{"compound": "trigonal Ca18Ga17SbSe18S27", "space_group": "P3m1", "method": "vdW-DF-cx", "net moment [μB per atom]": 0.00}
{"compound": "Pb15IrTe24", "space_group": "P1", "method": "r2SCAN+rVV10", "net moment [μB per atom]": 0.00}
{"compound": "CaIn2O4", "space_group": "Fd-3m", "method": "r2SCANh", "net moment [μB per atom]": 0.00}
{"compound": "monoclinic LuBiO4", "space_group": "P2/c", "method": "r²SCAN", "net moment [μB per atom]": 0.00}